Computed values

When N on Si's site with added H near the interface of nitrided SiO2 on 4H-SiC(11-20) (2.3 Å on the 4H-SiC side of interface 1) is calculated with r2SCAN (remark: one site in one model; includes a wider rearrangement of the stack; the passivant doesn't stay bonded at the defect; its depth differs with its charge; not checked against measurements), the detachment energy of hydrogen as a free atom, with the charge state staying at +1 is 2.09 eV and the H binding energy Eb (vs. free atom, positive = bound, EF at the 4H-SiC VBM) is 3.00 eV.